DFT results

## nickel selenide (NiSe) [C2/m]
r2SCAN+rVV10 results
density ρ: 6.42 g/cm³
cohesion energy: 3.98 eV atom⁻¹
electronic density of states at the Fermi level N(E_F): 0.69 per eV per atom
experiment: NiSe (phase not stated): cohesive energy = 728 kJ/mol (heats of formation); NiSe (γ, millerite type, R3m): density = 7.114 g/cm³ (powder, X-ray)

## YCo3Si [I-4m2]
r2SCAN results
density ρ: 6.65 g/cm³
energy relative to competing phases: 122 meV/atom
cohesion energy: 4.91 eV atom⁻¹
electronic density of states at the Fermi level N(E_F): 0.54 per eV per atom

## Pd5Se [C2/m]
r2SCAN results
density ρ: 11.00 g/cm³
energy relative to competing phases: 48 meV/atom
cohesion energy: 3.93 eV atom⁻¹
electronic density of states at the Fermi level N(E_F): 0.80 per eV per atom

## indium(III) selenide (In2Se3) [R3m]
r2SCAN+rVV10 results
density ρ: 5.68 g/cm³
cohesion energy: 3.36 eV atom⁻¹
experiment: In2Se3 (phase not stated): density = 5.67 g/cm³ (300 K), cohesive energy = 3.05 eV per atom (heats of formation)